rhombohedral indium aluminum tin oxide InAlSn2O6 in R3, no. 146 was studied in GGA-PBEsol, where its electron effective mass m* equals 1.30 m0.